[r2SCAN+rVV10//rev-vdW-DF2] reaction Ru(CH2CHCHCH2)(PhEt)* → Ru(PhEt)* + CH2CHCHCH2* on Ru(0001) precovered with 3.8 NH per nm², 1.59 nm² cell, PhEt: ethylbenzene (remark: the same calculation in rev-vdW-DF2 missed its lab check on clean surfaces' barriers; a bond is so stretched that an adsorbate may be little more than its pieces; the barrier may be far too high, as the path may not begin at the reactant's lowest pose; DFT didn't follow the whole path): activation barrier from the adsorbed reactant = 0.89 eV
[optB88-vdW//rev-vdW-DF2] reaction Rh(acac)(cod)* → Rh(cod)* + acac* on Rh(111) precovered with 23.5 B per nm², 1.57 nm² cell, acac: acetylacetonate, cod: 1,5-cyclooctadiene (remark: the same calculation in rev-vdW-DF2 missed its lab check on clean surfaces' barriers; the surface itself rearranges; an adsorbed state may be short-lived; the layer has a lower arrangement that the search missed; the barrier may be far too high, as the path may not begin at the reactant's lowest pose; the saddle has no imaginary mode on a rigid slab; the search may have missed a lower arrangement of the layer; DFT didn't follow the whole path; the saddle is mainly another motion than the bond's breaking): activation barrier from the adsorbed reactant = 0.48 eV
[r2SCAN+rVV10//rev-vdW-DF2] reaction Ir(C2H4)2(acac)* → Ir(CH3C(O)CC(CH3)O)(C2H4)2* + H* on Ir(111) precovered with 11.2 Al per nm², 1.61 nm² cell, acac: acetylacetonate (remark: the same calculation in rev-vdW-DF2 missed its lab check on clean surfaces' barriers; the surface itself rearranges; an adsorbed state may be short-lived; the barrier may be too high, as the path starts above the reactants' lowest state; the search may have missed a lower arrangement of the layer): activation barrier from the adsorbed reactant = 1.92 eV
[RPBE//rev-vdW-DF2] CH₃C(CH₂)CH₃* → CH₃C(CH₂)CH₂* + H* on Hf/N-terminated HfN(100): activation barrier from the adsorbed reactant = 1.02 eV, energy of the transition state relative to the gas-phase reactant = 0.99 eV